Simulation summary

neutral Rb atom interacting with a neutral Cd atom in vacuum, lowest state found, referenced to the free atoms; scalar-relativistic MP2 (remark: not checked against measurements); interaction energy (0.4 Å apart) 5103.9 eV; interaction energy (0.45 Å apart) 3590.0 eV; interaction energy (0.5 Å apart) 2599.5 eV; interaction energy (0.6 Å apart) 1481.1 eV; interaction energy (0.7 Å apart) 896.8 eV; interaction energy (0.8 Å apart) 547.8 eV
H/Si(001)-(2×1), H-covered everywhere but the reaction site, reaction GeCl4(g) → GeCl3* + Cl* (dissociative adsorption) at the two atoms of one dimer (bare Si and bare Si), slab model with a 2.36 nm² lateral cell; HSE06-D3(BJ)//r²SCAN+rVV10 (remark: r2SCAN+rVV10 missed its lab check on barriers); activation barrier (from the adsorbed state) 0.19 eV; transition-state energy (relative to the separated reactants) -0.40 eV; reverse barrier 3.13 eV; overall barrier (largest rise from any state to a later one) 0.19 eV
amorphous HfO2 surface bearing 6.7 OH groups per nm², HfCl4 adsorbed on a full inhibitor layer of acetylacetone (enol) (bound by Hacac + OH* → C5H7O2* + H2O; 3.3 per nm²), surface cell area 1.19 nm², p = 10 Pa; transition-state theory on ωB97M-V//r²SCAN+rVV10 (remark: not checked against measurements; one patch of a glass that a learned potential made; the adsorbed precursor has a lower state, perhaps behind a barrier; with estimated vibrations); log10 of the equilibrium fractional coverage by the intact molecule, ignoring reactions (250 °C) -8.3
O_i defect in amorphous In-Ga-Zn oxide, cation ratio In:Ga:Zn = 1:1:4, at a site where it rests at charge 0 as a peroxide ion, with O bonded to Zn at 1.94 Å, Zn at 1.94 Å, In at 2.54 Å, and O bonded to In at 2.12 Å, Zn at 2.21 Å; DD-PBE0 (remark: a learned potential made the glass; not checked against measurements, and a related check on crystals missed; a single hole may be bound too weakly; one site in one model; a lower form of another sort isn't counted); transition level below conduction band (0/-1) 0.88 eV; transition level below conduction band (-1/-2) 1.86 eV; transition level above valence band (0/-1) 2.37 eV; transition level above valence band (-1/-2) 1.38 eV